First-principles data

At the rev-vdW-DF2//r2SCAN+rVV10 level, the reaction GaMe3 → GaMe2* + Me* (dissociative adsorption) on clean α-quartz SiO2(0001) terminated with Si–O–Si bridges (in-plane supercell area of 1.44 nm²) (remark: not checked against measurements) shows a ΔE_ads of the pre-reaction complex (negative when bound) of -0.44 eV.